compound & symmetry & functional & result \\
\hline
Ni₂TaZr₃ & Fmm2 & DFT (r2SCAN) & ρλ along the worst axis 18.2 ×10⁻¹⁶ Ω m² \\
UCeCl₆ & P6̄ & r²SCAN+U & net magnetic moment μ 0.0 μ_B/atom \\
GaZnIrCa & C2/m & DFT (r2SCAN) & hyperbolic window width 0.00 eV; average interband ε₂ between 800 and 2500 nm 34 \\
Cd₅Au₃ & I4/mcm & DFT (r2SCAN) & g(EF) 0.15 per eV per atom \\